First-principles data

Crystal  Case  Functional  Remark  Result
aqueous conversion of [MoO2(OH)(H2O)3]⁺ (distorted octahedral, singlet) to [MoO2(OH)(H2O)2]⁺ (trigonal bipyramidal, singlet)  mass-balanced with liquid-phase water  LC-ωPBE-D3(BJ)/SMD//B3LYP-D4 with no outer waters  not checked against measurements  standard Gibbs free energy change at 25 °C 17.7 kJ/mol
pair of bare Cu(111) and, as its reference, amorphous HfO2 with 6.7 OH/nm²  initial uptake of tetrakis(tert-butoxo)hafnium after the inhibitor trimethoxy(propyl)silane (100 Pa; a full layer wherever it stays), at 10 Pa precursor  transition-state theory on optB88-vdW//r2SCAN+rVV10 (no better than guessing on published processes)  r2SCAN+rVV10 missed its lab check on sticking probabilities; first steps on ideal surfaces, not a film's selectivity; one patch of a glass that a learned potential made; this approach missed its lab check on selectivity  log10 of the uptake selectivity for Cu(111) over HfO2 (ratio of rates) at 150 °C 35.7
amorphous phase of InGaZnO4 (3 K/ps quench)  In atom (bonded to 7 O at 2.14 to 2.46 Å), defect-free, melt-quenched sample 7  LAK on r2SCAN geometries  such values missed their lab check, which had only other elements; a learned potential made the glass  ¹¹⁵In C_Q -127 MHz
pristine Ru(0001)  reaction RuO4 → RuO3* + O* at a full inhibitor layer of (dimethylamino)trimethylsilane (bound by SiMe3(NMe2) → SiC5H14N* + ½ H2; 1.9 per nm²), 1.57 nm² supercell  r2SCAN+rVV10  not checked against measurements; from a constrained structure, not a true saddle; the inhibitors move aside, over an unknown barrier  saddle-point energy relative to the isolated reactants -4.56 eV; TS energy on the inhibited surface relative to that on the uninhibited surface, each at its best site 0.70 eV
substitutional Pt at a site 2.4 Å below the Al(111) surface  -  rev-vdW-DF2  -  Pt height above the topmost atoms of the clean surface -2.43 Å; distance of Pt from the ideal lattice position 0.05 Å; shortest d(Pt–Al) 2.76 Å; atoms-in-molecules (AIM) charge of platinum -2.60 e; Δr_max (host atoms) 0.08 Å
gas-phase dissociation Ga(vinyl)3 → Ga(vinyl)2 + C2H3  -  CCSD(T)//ωB97X-D3(BJ)  not checked against measurements  ΔE_diss(0 K) 3.72 eV
bare Cu(111)  reacted SiBr4 (split into Br3Si (on Cu) and Br (on Cu)), coverage 1.14 per nm²  r2SCAN on r2SCAN+rVV10 geometries  other products may be lower  Φ_(surface+adsorbate) 5.03 eV
Σ5 (11 7 0)/(13 1 0)[001] asymmetric tilt grain boundary in bcc Mo  -  DFT (r2SCAN)  not checked against measurements  W_sep 4.71 J/m2